Simulation summary

[r2SCAN] hexagonal MnNb3Se6 (P6322), antimony replacing niobium (site 2 of 2), site fraction 1/12 (remark: doubtful: the average over energy may be far from the value at the Fermi level itself, and can even change the other way): spin polarisation near the Fermi level = 29.24 %
[GAM] tetragonal PdErAsP (P4/nmm), (100) surface plane, slab thickness = 3.9 Å: spin polarisation near the Fermi level = -88.23 %, largest spin moment on one atom = 2.224 μB
[LAK] Ru6NiCu2Al5 (P4mm), Fe substituting for Ru (site 3 of 6), 16.7% Fe: spin polarisation near the Fermi level = -30.01 %, largest spin moment on one atom = 2.561 μB
[r2SCAN] MnAgAl2 (P4/mmm), (110) surface, 7.9 Å film (remark: doubtful): spin polarisation near the Fermi level = -32.23 %
[PBEsol] tetragonal NiPd4 (I4/mmm), (101) surface plane, slab thickness = 8.1 Å: spin polarisation near the Fermi level = -47.27 %
[r2SCAN+rVV10] cubic FeCsF3, neutral hydrogen interstitial, 35 atoms/cell: spin polarisation near the Fermi level = -100 %, net spin moment of the cell = 29 μB, largest spin moment on one atom = 3.589 μB
[r2SCAN] monoclinic IrAg2BaF8 (P2/m), neutral copper interstitial, 36 atoms/cell: spin polarisation near the Fermi level = -47.53 %, net spin moment of the cell = 2 μB, largest spin moment on one atom = 0.455 μB
[r2SCAN] rhombohedral SnFe2ScO6 (R3), indium replacing tin, site fraction 1/4: spin polarisation near the Fermi level = 0.11 %, largest spin moment on one atom = 3.875 μB
[SOGGA] tetragonal Ni2CoFe2Mn (P4/mmm), (110) surface plane, slab thickness = 6.9 Å: spin polarisation near the Fermi level = -44.32 %, largest spin moment on one atom = 3.832 μB
[r2SCAN] Hf2Ti7MnNb2N12 (Imma), far pair: spin polarisation near the Fermi level = -1.64 %, interaction energy of the pair (negative for attraction) = 0.013 eV
[r2SCAN] cubic AlCoIrMn (F-43m), (110) surface plane, slab thickness = 4.1 Å (remark: doubtful): spin polarisation near the Fermi level = -35.08 %
[PBEsol] tetragonal Ni7Fe (I4/mmm) (remark: doubtful: the average over energy may be far from the value at the Fermi level itself, and can even change the other way): spin polarisation near the Fermi level = -58.21 %